DFT results

Calculations on WMoRh2 (space group P4/mmm) with WC (remark: doubtful: it includes the strain energy of another functional's geometry) yield an E<sub>f</sub> of -0.2 eV atom⁻¹.
With r²SCAN, we obtain for SrMg2SnGe (space group I4mm) (1 + 1 superlattice) an E<sub>f</sub> of -0.5 eV atom⁻¹.
With GGA-PBEsol, we obtain for YScTa2Ir4Sb4 (space group P21) (2 + 2 superlattice) an E<sub>f</sub> of -0.8 eV atom⁻¹.
With PET-MAD-S 1.6 (machine-learned potential), we obtain for tetragonal Ag2 Rh1 Ru1 W4 (space group P4/mmm, no. 123) ((1+1) SL) an E<sub>f</sub> of 0.5 eV atom⁻¹.
Calculations on hexagonal Ag1 Cu6 In1 (space group P-6m2, no. 187) with HSE (remark: doubtful: it includes the strain energy of another functional's geometry) yield an E<sub>f</sub> of 0.0 eV atom⁻¹.
With HSE, we obtain for orthorhombic Cl1 I1 O4 Sb2 Sn2 (space group Amm2, no. 38) an E<sub>f</sub> of -1.1 eV atom⁻¹.
Calculations on tetragonal Co4 Pt1 (space group I4/m, no. 87) with GGA-PBEsol yield an E<sub>f</sub> of 0.0 eV atom⁻¹.
With r²SCAN, we obtain for tetragonal Ag2 Al2 Cu2 Mn1 Zn1 (space group P4/mmm, no. 123) ((2+2) SL) (remark: doubtful: it includes the strain energy of another functional's geometry) an E<sub>f</sub> of -0.1 eV atom⁻¹.
Calculations on monoclinic As2 In4 P1 Sb1 (space group Cm, no. 8) ((1+1) SL) with GGA-PBEsol yield an E<sub>f</sub> of -0.1 eV atom⁻¹.
With GGA-PBEsol, we obtain for hexagonal Al1 Mo4 N2 Ru1 (space group P-6m2, no. 187) ((1+1) SL) an E<sub>f</sub> of -0.3 eV atom⁻¹.
With r²SCAN, we obtain for orthorhombic Ir1 Nb2 Pt1 Si2 (space group Pmc2<sub>1</sub>, no. 26) ((1+1) SL) an E<sub>f</sub> of -0.9 eV atom⁻¹.
Calculations on Y3CdN (space group P4/mmm) with r2SCAN-L (remark: doubtful: it includes the strain energy of another functional's geometry) yield an E<sub>f</sub> of -0.8 eV atom⁻¹.